{"compound": "MgRh₂PtB", "space_group": "P4/mmm, No. 123", "method": "AM05", "remark": "without LO-TO splitting", "highest phonon wavenumber at q = 0 (without LO–TO splitting) [1/cm]": 659}
{"compound": "NiNbTe", "space_group": "P3m1", "system": "on the lattice of NiSbTe", "method": "r2SCAN+rVV10", "remark": "without LO-TO splitting", "highest phonon wavenumber at q = 0 (without LO–TO splitting) [1/cm]": 245}
{"compound": "Nb", "space_group": "Fddd, No. 70", "system": "+1.5% biaxial (010) strain at constant perpendicular cell length", "method": "EAM (force field)", "remark": "without LO-TO splitting", "highest phonon wavenumber at q = 0 (without LO–TO splitting) [1/cm]": 174}
{"compound": "PbMn2O6", "space_group": "P-31m", "method": "DFT-PBEsol", "remark": "not the ground state; without LO-TO splitting", "highest phonon wavenumber at q = 0 (without LO–TO splitting) [1/cm]": 627}
{"compound": "SrPbC₄N₄S₄", "space_group": "C2, No. 5", "system": "using the BaPbC₄N₄S₄ cell parameters", "method": "DFT-PBEsol", "remark": "without LO-TO splitting", "highest phonon wavenumber at q = 0 (without LO–TO splitting) [1/cm]": 2030}
{"compound": "PdInSn", "space_group": "P42/mmc", "method": "PET-MAD-S 1.6 (machine-learned potential)", "remark": "without LO-TO splitting", "highest phonon wavenumber at q = 0 (without LO–TO splitting) [1/cm]": 172}
{"compound": "InAl3As2Sb2", "space_group": "R3m", "system": "-3% biaxial strain in the (0001) plane", "method": "PET-OMAD-S (machine-learned potential)", "remark": "without LO-TO splitting", "highest phonon wavenumber at q = 0 (without LO–TO splitting) [1/cm]": 356}
{"compound": "W₂TiSi₂C₅", "space_group": "P3m1, No. 156", "method": "DFT-PBEsol", "remark": "without LO-TO splitting", "highest phonon wavenumber at q = 0 (without LO–TO splitting) [1/cm]": 793}